Calculated properties

At the ωB97M(2)//PBE0-D3(BJ) level, the gas-phase reaction Mo(NMe2)4 → MoH(NMe2)3 + MeN=CH2 (remark: not checked against measurements; the saddle lies below the separated products; the products need a change of spin) shows a ΔH‡ (298 K), one step of 115.5 kJ mol⁻¹.

At the r2SCAN level, an O atom (bonded to 1 In and 3 Zn; 3.75 Å from the defect) at an O vacancy holding two H (charge +2; as one H on metal and a hydroxyl; the missing O was bonded to 1 Ga and 3 Zn; nearest metals Zn at 1.8 Å, Zn at 1.9 Å, Zn at 2.7 Å, Ga at 3.1 Å and In at 3.4 Å) in amorphous form of InGaZnO4 (remark: such values missed their lab check; a learned potential made the glass) shows a ¹⁷O C_Q of 2.75 MHz and an electric field gradient asymmetry parameter of 0.25.

At the PBEsol level, wurtzite AlN:Sc with 16.7% cation substitution and Sc columns running along the c axis (stress-free, Al40Sc8N48 cell, uniform polarization reversal through the layered hexagonal structure) shows a ½ΔP on switching, c-axis component of 121.4 μC/cm2.

According to PBEsol, (Al, V) co-doped rutile TiO2 with 1 Al and 1 V on Ti sites in 8 formula units (lowest arrangement found, stress-free, space group P1, the ideal rutile cell's axes a ≤ b, single domain at 0 K and fixed strain) (remark: the same calculation in r2SCAN+rVV10 missed its lab check; the cell is polar, so this may be a frozen ferroelectric's response; undoped rutile TiO2 comes out much too soft) has a lowest eigenvalue of ε(0) of 51.7, a middle eigenvalue of ε_static of 53.9 and a largest eigenvalue of the static dielectric tensor of 72.2.

At the ωB97M-V/C-PCM//B3LYP-D4 level, the Si(GeH3)(SiH3)(OH)-H + CH3CO3H reaction in water (Si-H bond oxidation, SiGe cluster model) (3 further explicit waters, etchant at 1 mol/L, multistep oxidation) (remark: this method missed its lab check) shows a Gibbs free energy barrier at 25 °C (largest rise from the reactants or any preceding minimum) of 111.7 kJ mol⁻¹ and a log10(k_Eyring/s⁻¹) per bond at 25 °C with 1 mol/L etchant of -6.8.

According to r2SCAN, an O atom (bonded to 1 In and 2 Ga; 2.07 Å from the defect) at interstitial H (charge +1; as a hydroxyl; nearest metals Ga at 2.4 Å, In at 2.4 Å, Zn at 2.5 Å, Ga at 2.6 Å and Ga at 2.9 Å) in amorphous In-Ga-Zn oxide (In:Ga:Zn = 2:3:1) (remark: such values missed their lab check; a learned potential made the glass) has a ¹⁷O C_Q of 4.77 MHz and an electric field gradient asymmetry parameter of 0.58.

According to r2SCAN+rVV10, one Ga atom on free-standing monolayer 1H-MoS2 with two neighbouring empty S columns (remark: this method missed its lab check) has an E_ads at the most favorable site, referenced to the isolated atom, positive for binding of 2.79 eV, an E_TS (through-sheet penetration, free atom = 0) of -1.62 eV, a most favorable site energy measured from bulk gallium of 0.24 eV, an energy relative to bulk Ga at the transition state for passing through of 1.41 eV, an energy of the most strongly bound site measured from the adatom state on the pristine sheet of -1.37 eV and an energy of the penetration transition state referenced to the adatom on the pristine sheet of -0.20 eV.

According to r2SCAN molecular dynamics, the recoil ejection of NH4 from the surface of rearranged form of amorphous Si3N4 with NH2 and NH, then modified (added HCl: 5.2 per nm²) (kick along the outward normal to the group NH4 as a whole, which has no covalent bonds to the surface and whose N lies 1.01 Å below the highest atom, 1.16 nm² cell at 0 K, one trajectory after a recoil of 5.975 eV) (remark: a learned potential made the glass) has an attractive force drawing NH4 back to the surface after 6.73 fs of 0.69 eV/Å, an attractive force drawing NH4 back to the surface after 13.57 fs of 0.97 eV/Å, an attractive force drawing NH4 back to the surface after 20.3 fs of 1.08 eV/Å, an attractive force drawing NH4 back to the surface after 26.74 fs of 1.07 eV/Å, an attractive force drawing NH4 back to the surface after 34.7 fs of 1.00 eV/Å and an attractive force drawing NH4 back to the surface after 42.68 fs of 0.87 eV/Å.

According to r2SCAN+rVV10 with HSE06 band edges, In on Mo's site in 2H-MoTe2 (P63/mmc) (in the growth that favours it most, with chemical potentials relative to the elements of -1.02 eV for In and -0.88 eV for Mo) (remark: not converged with the cell's size; not checked against measurements) has a formation energy in the +1 charge state with the Fermi level at the valence band maximum of 2.81 eV.

According to ωB97M-V//ωB97X-D3(BJ), gaseous MnI (name: manganese monoiodide) has a weight of Mn-centered 4s orbitals in the vertical-ionization hole orbital of 63 %, a weight of I-centered 5p orbitals in the vertical-ionization hole orbital of 23 %, a fraction of the vertically ionized orbital outside the occupied free-atom shells of 11 % and a hole-orbital RMS radius (vertical ionisation) of 2.1 Å.

At the r2SCAN-D4//ωB97X-D3(BJ) level, the gas-phase dissociation InMe2(NMe3) → InMe(NMe3) + CH3 (remark: not checked against measurements) shows a 0 K bond dissociation energy of 1.24 eV.

At the RPBE ΔSCF on r2SCAN+rVV10 geometries level, a surface Pt atom (bonded to 9 Pt, and to Mo of the adsorbate; level with the adsorbate-free surface's top heavy atom) beside the adsorbed product of the step MoO2Cl2 → MoOCl2* + O* on Pt(111) (clean surface) (coverage 0.94 per nm²) (remark: its lab check passed, but had no case like this; the program warned about the relaxation's electronic state; the product may have lower forms) shows a BE(Pt 4f7/2) relative to the Fermi edge with single-line experimental calibration of 70.82 eV and a platinum 4f7/2 core-electron binding energy shift (ΔCEBE) from the same level in the substrate of -0.24 eV.

According to r2SCAN, an In atom (bonded to 5 O; to 6 O without the defect; 2.41 Å from the defect) at an O vacancy (charge +2; the missing O was bonded to 2 In and 2 Zn; nearest metals Zn at 2.3 Å, In at 2.4 Å, Zn at 2.5 Å, In at 2.6 Å and Zn at 3.0 Å) in amorphous phase of In-Ga-Zn-O with 5:1:6 cation stoichiometry (remark: not checked against measurements; a learned potential made the glass; without the cell's charged background, about 0.2 eV higher per unit of positive charge; with the core hole its sign may differ) has an In 1s binding energy shift without final-state effects, relative to the In average in the defect-free film of -0.10 eV and an In 1s binding energy shift in the initial-state approximation, relative to the same atom without the defect of 0.50 eV.

According to rev-vdW-DF2, the SiHN(C(CH3)(NCH(CH3)2))(CH(CH3)2)/Cu(111) adsorption system has a net charge of the adsorbed species by Bader analysis of 0.17 e, an adsorption-induced work function change at a coverage of one adsorbate per 1.41 nm² of -1.39 eV and a maximum harmonic vibrational wavenumber of the adsorbate of 3137 cm⁻¹.

At the HSE06 ΔSCF on r2SCAN+rVV10 geometries level, a C atom (bonded to 3 H and C) of intact adsorbed EtSH on bare AlN(10-10) surface (coverage 1.08 per nm²) (remark: not checked against measurements; at best metastable, as a reacted form is lower) shows a C 1s binding energy shift relative to C bonded to 3 H and C in gas-phase ethanethiol of -0.41 eV.

At the harmonic transition-state theory on RPBE//rev-vdW-DF2 level, the reaction ZnI* → Zn* + I* on Mo(110) (remark: a bond is so stretched that an adsorbate may be little more than its pieces; the path may rise further; the barrier may be far too high, as the path may not begin at the reactant's lowest pose; the path may not begin at the reactant's pose; only an estimate, as no saddle converged) shows a log10 of the forward rate constant in s⁻¹ at 200 °C of 6.4, a log10 of the forward rate constant in s⁻¹ at 300 °C of 7.4 and a log10 of the forward rate constant in s⁻¹ at 400 °C of 8.1.

According to transition-state theory on r2SCAN+rVV10, the reaction O-[C4H12NSi]* + Ru(dmpd)2 → O-Ru(dmpd)* + [C4H12NSi]dmpd (Ru(dmpd)2 = bis(2,4-dimethylpentadienyl)ruthenium) at a full inhibitor layer of bis(dimethylamino)dimethylsilane (bound by SiMe2(NMe2)2 + H* → SiC4H12N* + C2H7N; 2.1 per nm²) on amorphous SiO2 with 4.1 OH/nm² (1.45 nm² cell, gas at 10 Pa) (remark: not checked against measurements; a higher saddle may lie on the way; a spectator ligand has slipped on or left its metal; one patch of a glass that a learned potential made; the slab has a lower form; with estimated vibrations) has a common logarithm of the net per-site reaction rate in s⁻¹ at 150 °C, competition from other reactions ignored of -47.4, a common logarithm of the net per-site reaction rate in s⁻¹ at 250 °C, competition from other reactions ignored of -38.7 and a common logarithm of the net per-site reaction rate in s⁻¹ at 350 °C, competition from other reactions ignored of -32.7.

According to transition-state theory on rev-vdW-DF2//r2SCAN+rVV10, the reaction [C5H7O2]* + Ru(tmm)(CO)3 → [C5H7O2]Ru(tmm)(CO)2* + CO (Ru(tmm)(CO)3 = tricarbonyl(trimethylenemethane)ruthenium) at a full inhibitor layer of acetylacetone (enol) (bound by Hacac + OH* → C5H7O2* + H2O; 2.0 per nm²), less one molecule per cell, on amorphous TiO2 with 4.1 OH/nm² (1.46 nm² cell, gas at 10 Pa) (remark: not checked against measurements; an unconfirmed saddle; one patch of a glass that a learned potential made; with estimated vibrations) has a common logarithm of the net per-site reaction rate in s⁻¹ at 150 °C, competition from other reactions ignored of -18.1, a common logarithm of the net per-site reaction rate in s⁻¹ at 250 °C, competition from other reactions ignored of -14.8 and a common logarithm of the net per-site reaction rate in s⁻¹ at 350 °C, competition from other reactions ignored of -12.6.

At the r2SCAN level, wurtzite Al0.67Sc0.33N with Zn on 8.33% of the cation sites and O on 8.33% of the anion sites (stress-free, one quasi-random Al28Sc16Zn4N44O4 cell) shows a v_L along c at constant D of 8.22 km/s.

At the r2SCAN level, an O atom (bonded to 3 In at 2.10 to 2.15 Å) in amorphous In-Ga-Zn oxide (In:Ga:Zn = 3:2:1) (defect-free, quenched sample 2) (remark: such values missed their lab check; a learned potential made the glass) shows a ¹⁷O C_Q of 4.61 MHz and an electric field gradient asymmetry parameter of 0.49.

At the ωB97X-D3(BJ) level, gaseous InMe2(Me-amd)⁺ (doublet, cation of: (N,N'-dimethylacetamidinato)dimethylindium) shows a ZPE correction of 5.497 eV.

According to RPBE//rev-vdW-DF2, CHCC* → CH* + C2* on Al-terminated RuAl(100) has a forward activation barrier from the adsorbed reactant of 2.18 eV.

At the CCSD(T)//ωB97X-D3(BJ) level, the gas-phase ion-pair formation e⁻ + AsOF3 → AsF3⁺ + O⁻ + e⁻ (remark: not checked against measurements) shows an E_th (thermochemical, 0 K) of 13.85 eV.

According to ωB97M-V/SMD//B3LYP-D4, the aqueous cleavage of the Si-N bond of SiH2(NH2)-NHSiH3 (a cluster model of hydrogen-rich nitride or polysilazane) by H3PO4 (3 further explicit waters, etchant at 1 mol/L, associative path) (remark: this method missed its lab check; no saddle was found, so a constrained structure stands in for it) has a ΔG‡ for Si-N bond cleavage via TS3 measured from the separated reactants at 25 °C of -7.9 kJ mol⁻¹.

According to HSE06, interstitial Pt in 4H-silicon carbide (net spin 0 μB at charge +2 and 1 μB at charge +1) (remark: such energies were too low in their lab check) has a vertical emission energy for radiative electron capture at charge state +2 of 1.98 eV, a vertical absorption energy for exciting an electron from the defect at charge +1 to the conduction band of 3.14 eV and a vertical excitation energy from the VBM to the defect level, initial charge state +2 of 1.16 eV.

According to LAK, HfMo2 (P6_3/mmc) (r2SCAN structure) has an average carrier speed at the Fermi level of 5.17 ×10⁵ m/s.

At the optB88-vdW level, CF4 adsorbed on bare C54-TiSi2(001) (coverage 0.64 per nm², intact) (remark: the thin slab distorts; the surface is metastable, as it has a lower form) shows a min. d(F–Ti), adsorbate F to surface Ti of 2.51 Å.

At the r2SCAN level, an O atom (bonded to 3 In; 3.19 Å from the defect) at interstitial H (charge +1; as a hydroxyl; nearest metals In at 2.6 Å, In at 2.6 Å, In at 3.0 Å, In at 3.1 Å and In at 3.2 Å) in amorphous In-Ga-Zn oxide (In:Ga:Zn = 10:1:1) (remark: not checked against measurements; a learned potential made the glass; includes a lasting rearrangement of the glass; without the cell's charged background, about 0.2 eV higher per unit of positive charge; with the core hole its sign may differ) shows an O 1s binding energy shift without final-state effects, relative to the O average in the defect-free film of -0.39 eV and an O 1s binding energy shift in the initial-state approximation, relative to the same atom without the defect of -0.15 eV.

According to rev-vdW-DF2//r2SCAN+rVV10, the reaction [C4H9O3P]H* + HfCl4 → [C4H9O3P]HfCl3* + HCl at a full inhibitor layer of butylphosphonic acid (bound by BuPO3H2 + OH* → PC4H10O3* + H2O; 3.3 per nm²), less one molecule per cell, on amorphous HfO2 with 6.7 OH/nm² (1.19 nm² cell) (remark: not checked against measurements; one patch of a glass that a learned potential made; the reference layer relaxed to a lower form) has a ΔE_TS (vs. separated reactants) of -0.62 eV, an activation energy E_a referenced to the adsorbed state of 0.89 eV, a ΔE, separated reactants → adsorbed products of -0.87 eV and a ΔE_r for non-interacting reactants going to non-interacting products of -0.75 eV.

According to r2SCAN+rVV10, a Ga atom (bonded to 3 C, and to Ni and 2 Al of the surface) of intact adsorbed GaEt3 on bare NiAl(110) surface (coverage 1.08 per nm²) (remark: at best metastable, as a reacted form is lower) has a Ga-C bond length (min) of 1.99 Å, a longest Ga-C bond distance of 2.12 Å, a bond length between adsorbate Ga and surface Ni of 2.49 Å, a d_min(Ga_ads–Al_surf) of 2.71 Å, a largest Ga(adsorbate)–Al(surface) bond distance of 2.72 Å and a height above the topmost non-hydrogen atom of the adsorbate-free surface of 2.1 Å.

At the transition-state theory on optB88-vdW//r2SCAN+rVV10 level, the reaction O-H* + Ru(EtCp)2 → O-Ru(EtCp)* + EtCpH (Ru(EtCp)2 = bis(ethylcyclopentadienyl)ruthenium) at a full inhibitor layer of acetylacetone (enol) (bound by Hacac + OH* → C5H7O2* + H2O; 2.8 per nm²) on wurtzite CoO(0001) with 5.7 bridging OH per nm² (a model of cobalt's native oxide) (1.40 nm² cell, gas at 10 Pa) (remark: not checked against measurements; a higher saddle may lie on the way; an unconfirmed saddle; other bonds change too; this method nearly closes the oxide's gap; with estimated vibrations) shows a log k (base 10, k in s⁻¹) for the surface reaction from the adsorbed state at 250 °C of -22.9.

According to r2SCAN on r2SCAN+rVV10 geometries, a surface Si atom (bonded to 3 Co and 3 Si, and to C of the adsorbate; 0.1 Å below the adsorbate-free surface's top heavy atom) beside intact adsorbed pyrrole on bare CoSi2(111), ending in a Si-Co-Si trilayer (coverage 0.91 per nm²) has a ground-state q_Bader(Si) of 0.75 e and a Bader atomic charge q(Si) in the core-hole final state, hole charge counted of -0.19 e.